Computed values

Task: estimate the optB88-vdW//rev-vdW-DF2 result for the reaction Rh(EtCp)* + O* → Rh* + cyclo[C(CH2CH3)(O)CHCHCHCH]* on Rh(211) (remark: this method puts whole depositions too far uphill).
Answer: reaction energy with each species adsorbed separately 1.09 eV

Q: What does RPBE//rev-vdW-DF2 give for scission of surface-bound CHCHCHC into surface-bound CHCHC and CH on Ir(111) (remark: not checked against measurements)?
A: The reaction energy with each species adsorbed separately is -0.19 eV.

Q: What does optB88-vdW//rev-vdW-DF2 give for surface decomposition of COH* to CO* + H* on the Si termination of TaSi₂(101̄2) (remark: not checked against measurements)?
A: The reaction energy with each species adsorbed separately is -0.79 eV.

Q: What does optB88-vdW//r2SCAN+rVV10 give for the reaction Mo(NMe2)4 → C8H23MoN4* + H* (by C-H scission; Mo(NMe2)4 = tetrakis(dimethylamido)molybdenum) on bare Mo(110) (1.12 nm² cell) (remark: not checked against measurements; other bonds change too)?
A: The ΔE, separated reactants → adsorbed products, annealed surface is -4.99 eV.

Q: What does rev-vdW-DF2//r2SCAN+rVV10 give for the reaction [S]* + HfCl4 → Cl* + [S]HfCl3* at a full inhibitor layer of benzenethiol (bound by PhSH → C6H5* + S* + ½ H2; 1.9 per nm²) on bare Ru(0001) (1.57 nm² cell) (remark: not checked against measurements; the separated products may be too high)?
A: The net reaction energy with reactants and products at infinite separation is 4.48 eV.

Task: estimate the optB88-vdW//rev-vdW-DF2 result for the reaction Mo(N(CH3)2)N* → Mo(N(CH3)2)* + N* on Mo/N-terminated β-Mo2N(001) (remark: this method puts whole depositions too far uphill).
Answer: reaction energy with each species adsorbed separately 0.46 eV

Q: What does r2SCAN on r2SCAN+rVV10 geometries give for the reaction Si-O + HBr → Si-Br + H-O of one molecule with one Si-O bond in Si₂₇C₁₈O₄₅H₅₄ model of organosilicate glass (SiCOH) with a methyl-to-silicon ratio of 2:3 (at one 1.64 Å bond picked for a low product, with the attacked Si bonded to 3 O and 1 C, and the leaving O to 2 Si at an angle of 134° to the bond) (remark: the same calculation in r2SCAN+rVV10 missed its lab check on reaction energies; the glass is a bond-switching model)?
A: The energy change on reaction, starting from the free gas and the gas-free glass (negative when favoured) is 0.10 eV.

Task: estimate the ωB97M-V//r2SCAN+rVV10 result for the reaction SiMe3(NMe2) → SiMe3* + NMe2* (with further changes of bonds; SiMe3(NMe2) = (dimethylamino)trimethylsilane) on hydroxylated monoclinic HfO2(-111), with 2.3 terminal OH and 2.3 bridging OH per nm² (1.31 nm² cell) (remark: not checked against measurements; other bonds change too).
Answer: reaction energy to the adsorbed products, relative to the separated reactants -2.66 eV

Task: estimate the HSE06-D3(BJ)//r2SCAN+rVV10 result for the reaction GeH4 → GeH3* + H* (opening one of the surface's Si-Si bonds) on H-passivated Si(110) with a single H bonded to every outermost Si atom (1.25 nm² cell) (remark: not checked against measurements).
Answer: reaction energy to the adsorbed products, relative to the separated reactants 0.56 eV

Task: estimate the optB88-vdW//r2SCAN+rVV10 result for the reaction [C2H3O2]* + MoCl5 → Cl* + [C2H3O2]MoCl4* at a full inhibitor layer of acetic acid (bound by AcOH → C2H3O2* + ½ H2; 6.7 per nm²) on clean (111) surface of copper (1.48 nm² cell) (remark: not checked against measurements).
Answer: reaction energy to the adsorbed products, relative to the separated reactants -0.77 eV

Q: What does HSE06-D3(BJ)//r2SCAN+rVV10 give for the reaction Cl* + H* → HCl(g) (recombinative desorption) at two neighbouring atoms of a step's edge (Si-Cl and Ge-H) on otherwise H-covered Si(001)-2×1 with unrebonded SB steps (4.73 nm² cell) (remark: not checked against measurements; a state with two lone dangling bonds may have a lower, spin-polarized form; its electronic state is in doubt)?
A: The reaction energy ΔEr to the isolated products is 2.86 eV.

Q: What does rev-vdW-DF2 on r2SCAN+rVV10 geometries give for the reaction Si-N + H2 → Si-H + H-N of one molecule with one Si-N bond in non-crystalline Si₃N₄ (at one 1.74 Å bond picked as typical, with the attacked Si bonded to 4 N, and the leaving N to 3 Si at angles of 93° and 145° to the bond) (remark: the same calculation in r2SCAN+rVV10 missed its lab check on reaction energies; a learned potential made the glass; the attacked bond doesn't fully break)?
A: The energy change on reaction, starting from the free gas and the gas-free glass (negative when favoured) is 1.16 eV.

Task: estimate the rev-vdW-DF2 result for the reaction SiIOCH3* → CH3O* + SiI* on Si-terminated NbSi2(10-12) (remark: not checked against measurements; the surface itself rearranges; a pose with a barely broken bond is lower).
Answer: reaction energy with each species adsorbed separately -0.71 eV

Q: What does optB88-vdW//r2SCAN+rVV10 give for the reaction [C2H3O2]* + MoF6 → F* + [C2H3O2]MoF5* at a full inhibitor layer of acetic acid (bound by AcOH + OH* → C2H3O2* + H2O; 5.4 per nm²) on a-Al₂O₃ with an OH site density of 7.2 sites/nm² (1.11 nm² cell) (remark: not checked against measurements; one patch of a glass that a learned potential made; other bonds change too; the reference layer relaxed to a lower form; the slab has a lower form)?
A: The reaction energy to the adsorbed products, relative to the separated reactants is 1.17 eV.

Task: estimate the optB88-vdW//r2SCAN+rVV10 result for the reaction [C6H4N3]* + Hf(NMe2)4 → NMe2* + [C6H4N3]Hf(NMe2)3 (Hf(NMe2)4 = tetrakis(dimethylamido)hafnium) at a full inhibitor layer of benzotriazole (bound by benzotriazole + OH* → C6H4N3* + H2O; 2.1 per nm²), less one molecule per cell, on amorphous SiO2 with 4.1 OH per nm² (1.45 nm² cell) (remark: not checked against measurements; one patch of a glass that a learned potential made; the reference layer relaxed to a lower form; the slab has a lower form).
Answer: reaction energy to the adsorbed products, relative to the separated reactants -1.92 eV and net reaction energy with reactants and products at infinite separation -0.21 eV

Task: estimate the HSE06-D3(BJ)//r2SCAN+rVV10 result for the reaction [C6H6N]* + MoO2Cl2 → Cl* + [C6H6N]MoO2Cl at a full inhibitor layer of aniline (bound by aniline + OH* → C6H6N* + H2O; 2.7 per nm²), less one molecule per cell, on a-TiO₂ with an OH site density of 4.1 sites/nm² (1.46 nm² cell) (remark: not checked against measurements; one patch of a glass that a learned potential made).
Answer: reaction energy to the adsorbed products, relative to the separated reactants -1.43 eV